Simulation summary

r2SCAN, from the Fermi surface run on Rb2LaNb2O7 (Cmcm) finished: direction-averaged plasma frequency = 2.37 eV
DFT-HSE06 run on MnGeO3 (C2/c) finished: Λ at κ_cum/κ_L = 0.5 (HSE06 phonon BTE, 300 K) = 31.4 nm, 4-phonon scattering normalised by total scattering for heat-transporting modes at 300 K (phonon Boltzmann equation, HSE06 hybrid DFT) = 9.4 %
r2SCAN+rVV10 run on MnIr₅ (P2/m) finished: ρ × λ = 8.5 10⁻¹⁶ Ω m², resistivity–mean free path product along the most favorable axis = 6.5 10⁻¹⁶ Ω m², resistivity × electron MFP, worst axis = 15.7 10⁻¹⁶ Ω m², charge-current spin polarization P_j (majority spin positive) = 0.00 %
r2SCAN's bands fitted to HSE06's (with spin-orbit coupling) run on SrGa₂As₂ (P2/m) finished: electronic band gap used (HSE06 hybrid functional, spin-orbit effects included) = 0.83 eV
r2SCAN+DMFT at 600 K with a fixed double counting run on DyFe5B2 (Immm) (remark: 4f levels left out) finished: T_vis of a 10 nm metal film from DMFT = 22 %, paramagnetic gap from the DMFT optics calculation = 0.0 eV, DMFT optical spectral weight below 0.5 eV relative to band theory = 70 %, optical absorption coefficient α at λ = 5000 nm (DMFT) = 34.1 per μm, reflectivity at 5000 nm (DMFT) = 87 %, flat-surface solar absorptivity calculated by DMFT = 36.6 %
DFT-HSE06 run on Li₂ZnSiTe₄ (I4̄2m), carriers: electrons finished: smallest HSE06 direct gap between the first and second conduction bands near the band edge (up to 5 eV) = 0.80 eV
DFT-r2SCAN run on Th₅C₄ (R3̄m) finished: formation energy per atom = -0.4 eV/atom
derived from displacements and Berry phases for the dielectric response (r2SCAN+U) run on LuWO₄ (P2/c) finished: lowest polar transverse optical phonon frequency ω_TO = 135 1/cm
DFT-r2SCAN run on Sr₃Al₂Ge₄ (C2/m), (311̄) surface plane finished: surface formation energy = 0.7 J m-2
DFT-r2SCAN run on V₂Si₂O₇ (P1̄) finished: inverse absorption coefficient α⁻¹ at 30.4 nm from time-dependent density functional theory = 17.1 nm, inverse absorption coefficient α⁻¹ at 58.4 nm from time-dependent density functional theory = 6.9 nm, R(30.4 nm) from TDDFT = 0.74 %, R(58.4 nm) from TDDFT = 11.6 %
DFT-r2SCAN run on TcIr₃ (P6₃/mmc), (0001) surface plane finished: work function φ = 5.4 eV
DFT-r2SCAN run on BaZn (Pm3̄m) finished: unscreened plasma frequency ω_p from the r²SCAN functional = 4.95 eV, 300 K resistivity of 8-nm-wide square nanowires calculated with the r²SCAN functional = 37.8 uOhm cm, electrical resistivity due to phonon scattering at 77 K, calculated with Ziman's formula and the r2SCAN functional = 6.21 uOhm cm, τ_Drude (300 K, r2SCAN) = 7.2 fs, phonon-limited temperature coefficient of resistivity α (r2SCAN, 300 K) = 0.340 % per K, ratio of the largest to the smallest principal resistivity calculated with r2SCAN = 1.00
DFT-HSE06 run on Tl₃BiTe (P2₁/m) finished: calculated band-gap energy = 0.0 eV
DFT-r2SCAN run on LiHg₃ (P6₃/mmc) finished: cell volume per atom = 21 Å3/atom
HSE06+D3 run on Sr₂SCl₂ (R3̄m) finished: formation energy per atom = -2.6 eV/atom
r2SCAN with independent particles and HSE06's gap run on Cd₃Al₂Ge₃O₁₂ garnet, gap: HSE06, wavelength: 589, thickness: 500 finished: spread of the absorption onset energy E_onset between polarisations = 0.00 eV, optical absorption coefficient α at 589 nm = 0.00 per μm, photovoltaic efficiency limit for an absorber thickness of 500 nm = 0.0 %, high-frequency dielectric constant ε_∞ in the independent-particle approximation = 3.47, Abbe value = 44.0